DFT results

Q: What does HSE give for LiTl$_{3}$Sb$_{2}$S$_{6}$ (C2/m, no. 12)?
A: The calculated band gap is 0.00 eV.

Task: estimate the HSE result for CaGd$_{4}$O$_{7}$ (P$\bar{1}$, no. 2).
Answer: calculated band gap 5.30 eV

Q: What does r²SCAN give for SrAg$_{5}$Ga$_{2}$ (Immm, no. 71)?
A: The calculated band gap is 0.00 eV.

Task: estimate the HSE result for Li$_{2}$PaSbO$_{6}$ (R$\bar{3}$, no. 148).
Answer: calculated band gap 4.85 eV

Task: estimate the HSE result for LaPt$_{2}$Au$_{3}$ (P6/mmm, no. 191).
Answer: calculated band gap 0.00 eV

Q: What does HSE give for Sc$_{2}$HCl$_{3}$ (C2/m, no. 12)?
A: The calculated band gap is 0.00 eV.

Task: estimate the r²SCAN result for Cu$_{4}$ZrSe$_{4}$ (I$\bar{4}$2m, no. 121).
Answer: calculated band gap 1.64 eV

Q: What does HSE give for Tl2CuMnBr5 (Cmc21)?
A: The calculated band gap is 2.90 eV.